Simulation summary

Task: estimate the HSE06 result for Sc<sub>4</sub>PdNi<sub>3</sub>(10-10) (R-3m) (3.9 Å slab) (remark: doubtful: it includes the strain energy of another functional's geometry).
Answer: E<sub>surf</sub> 1.49 J m⁻²

Task: estimate the r2SCAN result for the (100) surface of TiIr5 (Cmmm) (7.6 Å film).
Answer: E<sub>surf</sub> 3.25 J m⁻²

Task: estimate the r2SCAN+D3(BJ) result for Cs<sub>2</sub>TlVSe<sub>4</sub>(100) (I-42m) (12.7 Å slab).
Answer: E<sub>surf</sub> 0.26 J m⁻²

Task: estimate the HISS result for the (100) surface of MgLaSn (I4/mmm) (9.1 Å film) (remark: doubtful: it includes the strain energy of another functional's geometry).
Answer: E<sub>surf</sub> 1.13 J m⁻²

Q: What does vdW-DF-cx give for the (101) surface of Ti2WSi2 (P4/mbm) (10.6 Å film) (remark: doubtful: it includes the strain energy of another functional's geometry)?
A: The E<sub>surf</sub> is 2.92 J m⁻².

Q: What does vdW-DF3-opt2 give for Ca<sub>5</sub>Ga(110) (P4/mmm) (10.6 Å slab) (remark: doubtful: it includes the strain energy of another functional's geometry)?
A: The E<sub>surf</sub> is 0.59 J m⁻².

Task: estimate the SevenNet-l3i5 (machine-learned potential) result for InBi<sub>3</sub>Te<sub>4</sub>(100) (I4/mmm) (6.4 Å slab).
Answer: E<sub>surf</sub> 0.10 J m⁻²

Q: What does r2SCAN give for Y<sub>3</sub>RhPd<sub>2</sub>Sn<sub>3</sub>(10-10) (P-62m) (13.0 Å slab)?
A: The E<sub>surf</sub> is 1.36 J m⁻².

Q: What does HSE06 give for Zr<sub>2</sub>TaSi<sub>2</sub>(100) (P4/mbm) (13.7 Å slab) (remark: doubtful: it includes the strain energy of another functional's geometry)?
A: The E<sub>surf</sub> is 2.83 J m⁻².

Q: What does r2SCAN+D3(BJ) give for Pt<sub>2</sub>AuAg<sub>3</sub>(0001) (P-3m1) (21.2 Å slab)?
A: The E<sub>surf</sub> is 1.49 J m⁻².

Q: What does HISS give for Ta<sub>2</sub>VFe(110) (Fm-3m) (6.5 Å slab) (remark: doubtful: it includes the strain energy of another functional's geometry)?
A: The E<sub>surf</sub> is 3.03 J m⁻².

Task: estimate the r2SCAN result for EuRh<sub>2</sub>Ge<sub>2</sub>(100) (I4/mmm) (6.2 Å slab).
Answer: E<sub>surf</sub> 1.53 J m⁻²

Q: What does PET-MAD-S 1.6 (machine-learned potential) give for Sr<sub>2</sub>Ca<sub>2</sub>Bi<sub>2</sub>S(100) (I4/mmm) (12.9 Å slab)?
A: The E<sub>surf</sub> is 0.67 J m⁻².

Q: What does HISS give for BaZn<sub>2</sub>InSn(100) (P4/nmm) (9.3 Å slab) (remark: doubtful: it includes the strain energy of another functional's geometry)?
A: The E<sub>surf</sub> is 0.73 J m⁻².

Task: estimate the PET-OMAD-S (machine-learned potential) result for Ba<sub>4</sub>Sr<sub>4</sub>Ca<sub>5</sub>(100) (I4/m) (14.8 Å slab).
Answer: E<sub>surf</sub> 0.31 J m⁻²

Q: What does SevenNet-l3i5 (machine-learned potential) give for cobalt arsenic sulfide(010) (Pmn2<sub>1</sub>) (9.1 Å slab)?
A: The E<sub>surf</sub> is 1.68 J m⁻².